At the r2SCAN meta-GGA level, La4Ga3Ge [Pmm2] shows a stiffness coefficient c44 of 26.9 GPa, a stiffness coefficient c55 of 21.2 GPa and a stiffness coefficient c66 of 50.4 GPa.